N-type conduction in CdBiSe2I in C2/m was studied in HSE06+SOC, where its Seebeck coefficient at 600 K (doping 1e+18 per cm³) equals -600 μV/K, its Seebeck coefficient at 600 K (doping 1e+19 per cm³) equals -402 μV/K, its Seebeck coefficient at 600 K (doping 1e+20 per cm³) equals -211 μV/K and its Seebeck coefficient at 600 K (doping 1e+21 per cm³) equals -28 μV/K.

Holes in CdC2O2N2H6I2 in P-1 was studied in r2SCAN+SOC, where its Seebeck coefficient at 600 K (doping 1e+18 per cm³) equals 684 μV/K, its Seebeck coefficient at 600 K (doping 1e+19 per cm³) equals 486 μV/K, its Seebeck coefficient at 600 K (doping 1e+20 per cm³) equals 286 μV/K and its Seebeck coefficient at 600 K (doping 1e+21 per cm³) equals 74 μV/K.

Holes in Ag4HfTe4 in I-42m was studied in HSE06+SOC, where its Seebeck coefficient at 600 K (doping 1e+18 per cm³) equals 622 μV/K, its Seebeck coefficient at 600 K (doping 1e+19 per cm³) equals 425 μV/K, its Seebeck coefficient at 600 K (doping 1e+20 per cm³) equals 238 μV/K and its Seebeck coefficient at 600 K (doping 1e+21 per cm³) equals 100 μV/K.

Within r2SCAN+SOC, n-type conduction in ScMgYS4 in Imma is found to have a Seebeck coefficient at 600 K (doping 1e+18 per cm³) of -532 μV/K, a Seebeck coefficient at 600 K (doping 1e+19 per cm³) of -337 μV/K, a Seebeck coefficient at 600 K (doping 1e+20 per cm³) of -171 μV/K and a Seebeck coefficient at 600 K (doping 1e+21 per cm³) of -90 μV/K.

N-type conduction in Ag3CsS2 in C2/m was studied in r2SCAN+SOC (remark: The undoped crystal's own electrons and holes change the coefficient by 10 μV/K or more up to 10¹⁸ per cm³ at 900 K, and the second set's often at heavier doping and lower temperature too. Those values hang on the gap, and on giving electrons and holes the same relaxation time. r2SCAN usually makes a gap too narrow. HSE06 gives these bands a gap of 1.31 eV), where its Seebeck coefficient at 600 K (doping 1e+18 per cm³) equals -423 μV/K, its Seebeck coefficient at 600 K (doping 1e+19 per cm³) equals -233 μV/K and its Seebeck coefficient at 600 K (doping 1e+20 per cm³) equals -87 μV/K.

Within r2SCAN+SOC, n-type conduction in famatinite-type Cu3AsSe4 (remark: The undoped crystal's own electrons and holes change the coefficient by 10 μV/K or more up to 10²¹ per cm³ at 300 K, up to 10²¹ at 600 K and up to 10²¹ at 900 K, and the second set's often at heavier doping and lower temperature too. Those values, of which some even have their sign reversed, hang on the overlap, and on giving electrons and holes the same relaxation time. r2SCAN can close a real gap. HSE06 gives these bands no gap) is found to have a Seebeck coefficient at 600 K (doping 1e+18 per cm³) of 35 μV/K, a Seebeck coefficient at 600 K (doping 1e+19 per cm³) of 35 μV/K, a Seebeck coefficient at 600 K (doping 1e+20 per cm³) of 34 μV/K and a Seebeck coefficient at 600 K (doping 1e+21 per cm³) of 10 μV/K.

Electrons in K2SiP2 in Ibam was studied in r2SCAN+SOC, where its Seebeck coefficient at 600 K (doping 1e+18 per cm³) equals -625 μV/K, its Seebeck coefficient at 600 K (doping 1e+19 per cm³) equals -428 μV/K, its Seebeck coefficient at 600 K (doping 1e+20 per cm³) equals -237 μV/K and its Seebeck coefficient at 600 K (doping 1e+21 per cm³) equals -98 μV/K.

Within r2SCAN+SOC, free holes in AlGaInSb3 in Imm2 (remark: The undoped crystal's own electrons and holes change the coefficient by 10 μV/K or more up to 10¹⁸ per cm³ at 600 K and up to 10¹⁹ at 900 K, and the second set's often at heavier doping and lower temperature too. Those values, of which some even have their sign reversed, hang on the gap, and on giving electrons and holes the same relaxation time. r2SCAN usually makes a gap too narrow. HSE06 gives these bands a gap of 0.72 eV) is found to have a Seebeck coefficient at 600 K (doping 1e+18 per cm³) of 471 μV/K, a Seebeck coefficient at 600 K (doping 1e+19 per cm³) of 305 μV/K and a Seebeck coefficient at 600 K (doping 1e+20 per cm³) of 142 μV/K.